Simulation summary

Crystal  Symmetry  Theory  Net magnetic moment [μB/atom]
Ba2I2O3  P-3m1  r2SCAN+rVV10  0.00